Computed values

Task: estimate the r2SCAN result for Hf4BiSbP2 [P-6m2].
Answer: E_form -1.01 eV/atom

Q: What does r2SCAN give for bcc As?
A: The E_form is 0.62 eV/atom.
As measured, As (yellow) has a formation enthalpy of 15 kJ/mol (298 K, relative to grey As).